According to r2SCAN+U, Fe2Si2O5(OH)4 (space group P1) has a computed minimum direct band gap of 2.83 eV.

According to HSE06, Cs2Hg3Te4 (space group Ibam) has a computed minimum direct band gap of 1.57 eV.